Formula & Space group & Theory & Result \\
\hline
rhombohedral cadmium metastannate & - & Boltzmann equation in r2SCAN & coherence fraction κC/(κP + κC) at 300 K from r2SCAN BTE calculations 2.85 %; κph anisotropy ratio (max/min, 300 K, r2SCAN-BTE) 1.46; smallest eigenvalue of the κL tensor at 300 K (r2SCAN-BTE) 6.38 W/m·K; ⟨Γ/ω⟩ (phonon BTE, r2SCAN, 300 K) 1.71 %; avg. lattice thermal conductivity (LTC) at 300 K with the r2SCAN meta-GGA 8.32 W/m·K \\
rhombohedral AlInZn3O6 & R3m, No. 160 & Boltzmann equation in r2SCAN & coherence fraction κC/(κP + κC) at 300 K from r2SCAN BTE calculations 0.89 %; κph anisotropy ratio (max/min, 300 K, r2SCAN-BTE) 2.04; smallest eigenvalue of the κL tensor at 300 K (r2SCAN-BTE) 15.00 W/m·K; ⟨Γ/ω⟩ (phonon BTE, r2SCAN, 300 K) 1.02 %; Tr(κL)/3 at 300 K from DFT (r2SCAN) and the Boltzmann transport equation 25.38 W/m·K \\